DFT results

## cubic CaMgGe [F-43m, No. 216], -2% biaxial strain in the (111) plane
DFT-PBEsol results
unit cell dimension a: 6.658 Å
density ρ: 3.086 g/cc
nearest-neighbor distance averaged over all atoms: 2.859 Å
min. Mg–1NN distance: 2.851 Å
distance from magnesium to the furthest atom in its first coordination sphere: 2.978 Å
lattice strain perpendicular to the (111) planes: 1.528 %

## trigonal InGaN2 [P3m1, No. 156], at 6 GPa
DFT-PBE results
unit cell dimension a: 3.346 Å
cell length c: 5.492 Å
density ρ: 6.630 g/cc
nearest-neighbor distance averaged over all atoms: 1.991 Å
mean first-shell distance ⟨R⟩ for the Ga site: 1.924 Å

## rhombohedral Ag2ClBr [R-3m, No. 166], +1.5% biaxial strain in the (0001) plane
DFT-PBE results
unit cell dimension a: 4.115 Å
cell length c: 19.33 Å
density ρ: 5.819 g/cc
nearest-neighbor distance averaged over all atoms: 2.854 Å
min. Cl–1NN distance: 2.837 Å
distance from chlorine to the furthest atom in its first coordination sphere: 2.837 Å

## cubic Mg15Eu6Cd8C [Fm-3m, No. 225]
PBE+U results
unit cell dimension a: 14.54 Å